Rh$_{3}$V(311) (Pm$\bar{3}$m) (film 6.8 angstroms in thickness) was studied in r2SCAN+D3(BJ), where its near-Fermi-level density of states (DOS, window half-width ≈ 0.2 eV) equals 1.061 states/eV per atom. Pt$_{2}$HfO$_{6}$(11$\bar{2}$0) (P$\bar{3}$1m) (film 10.4 angstroms in thickness) was studied in HISS, where its electron affinity equals 5.59 eV. Within GGA-PBEsol, a neutral missing aluminum atom (Va$_\text{Al}$) in AlCoV$_{2}$ (I4/mmm) (32 atoms per supercell) is found to have a near-Fermi-level density of states (DOS, window half-width ≈ 0.4 eV) of 0.944 states/eV per atom, a spin polarization ratio near the Fermi energy of 1.59 %, a total spin moment per cell of 1.896 μ_B and a highest spin magnetic moment among all atomic sites of 0.414 μ_B. Measurements on Ga2Se3 (phase not stated) find a formation enthalpy of -406 kJ/mol, or -0.841 eV/atom (298 K, emf cell). Within PET-MAD-S 1.6 (machine-learned potential), Ga2Se3 (I41md) is found to have an E$_{f}$ of -0.70 eV atom⁻¹. Bi$_{2}$HgSn$_{2}$(100) (P$\bar{1}$) (film 8.8 angstroms in thickness) was studied in LDA (remark: doubtful: it includes the strain energy of another functional's geometry), where its E$_{surf}$ equals 0.57 J m⁻². PtMo (P4/mmm) was studied in GGA-PBEsol, where its near-Fermi-level density of states (DOS, window half-width ≈ 0.2 eV) equals 0.869 states/eV per atom and its average Fermi velocity equals 4.515 10⁵ m/s. The neutral germanium self-interstitial (Ge$_\text{i}$) in Ca$_{5}$Ge$_{3}$ (I4/mcm) (32 atoms per supercell) was studied in r²SCAN, where its maximum host-atom displacement equals 0.817 Å. A freestanding sheet of Bi$_{5}$SbSe$_{3}$Te$_{6}$ (Cm) (2-layer stack) was studied in r2SCAN+D3(BJ), where its mean nearest-neighbour (NN) spacing equals 2.998 Å, its thickness d from the bottommost to the topmost atom equals 17.78 Å and its average interlayer distance d equals 10.31 Å. Within r²SCAN, a neutral missing niobium atom (VNb) in A15 AuNb$_{3}$ (supercell size: 32 atoms, chemical potential limit: Au-rich) is found to have an energy of formation of 1.75 eV. A neutral missing phosphorus atom (VP) in SnBa$_{4}$P (P4/mmm) (24 atoms per supercell) was studied in GGA-PBEsol, where its near-Fermi-level density of states (DOS, window half-width ≈ 0.4 eV) equals 0.732 states/eV per atom. Within PBEsol+DMFT, Cu$_{3}$Ni$_{2}$Pt(0001) (R$\bar{3}$m) (film 6.3 angstroms in thickness) is found to have a theoretical band gap of 0.00 eV. Pd$_{6}$Ba$_{2}$SiAs(10$\bar{1}$0) (R$\bar{3}$m) (film 7.7 angstroms in thickness) was studied in r²SCAN, where its ionization energy equals 3.53 eV. Within GGA-PBEsol, SnPb$_{4}$STe$_{4}$(010) (Cm) (film 6.9 angstroms in thickness) is found to have a mean nearest-neighbour (NN) spacing of 2.861 Å, a z$_{max}$ − z$_{min}$ of the slab's atomic positions of 4.470 Å and a minimum distance between any two atoms of 2.546 Å. Within HSE, a neutral missing gallium atom (VGa) in GaRbP (C2/m) (36 atoms per supercell) (remark: doubtful) is found to have a total spin moment per cell of 0.500 μ_B and a highest spin magnetic moment among all atomic sites of 0.125 μ_B. FeRuLaSi$_{2}$ (I$\bar{4}$m2) was studied in GGA-PBEsol, where its lowest q = 0 optical phonon frequency ν$_{opt}$ (minus sign if imaginary) equals 137.4 cm-1. Within r²SCAN, a neutral missing iron atom (Va$_\text{Fe}$) in Fe$_{3}$VTa$_{2}$ (P6$_{3}$/mmc) (36 atoms per supercell) (remark: doubtful) is found to have a near-Fermi-level density of states (DOS, window half-width ≈ 0.4 eV) of 0.855 states/eV per atom, a spin polarization ratio near the Fermi energy of 20.18 %, a total spin moment per cell of 30.67 μ_B and a highest spin magnetic moment among all atomic sites of 2.430 μ_B. A freestanding sheet of PtSnHfSe$_{6}$ (Cm) (thickness 1 layer) was studied in GGA-PBEsol, where its electron affinity equals 4.78 eV. YB$_{6}$ (Pm$\bar{3}$m) was studied in SCAN+rVV10, where its near-Fermi-level density of states (DOS, window half-width ≈ 0.2 eV) equals 0.119 states/eV per atom. Fe$_{5}$As$_{4}$ (Imm2) was studied in r²SCAN, where its near-Fermi-level density of states (DOS, window half-width ≈ 0.4 eV) equals 0.613 states/eV per atom, its spin polarization ratio near the Fermi energy equals -29.65 % and its highest spin magnetic moment among all atomic sites equals 2.870 μ_B. A freestanding sheet of In$_{2}$S$_{3}$ (Pbam) (thickness 1 layer) was studied in mTASK, where its electron affinity equals 3.63 eV. GaZnAgTe$_{3}$ (Cm) was studied in MACE-MPA-0+D3(BJ) (machine-learned potential), where its bulk modulus K equals 46 GPa. A phosphorus substitutional on carbon (PC) (site 2 of 2) in W$_{4}$C$_{3}$ (I4/mmm) (substituted fraction x = 1/15) was studied in r2SCAN+SOC, where its energy of substitution equals 1.74 eV. FeIn$_{15}$Se$_{16}$ (P3m1) was studied in rVV10 (remark: doubtful: the moment doesn't fit the electron count, so bands are partly filled on this k-mesh), where its theoretical energy separation between the highest filled and lowest empty states equals 0.000 eV. Sn$_{2}$Pb$_{3}$S$_{4}$Se(110) (I4mm) (film 11.7 angstroms in thickness) was studied in GGA-PBEsol, where its ionization energy equals 4.02 eV.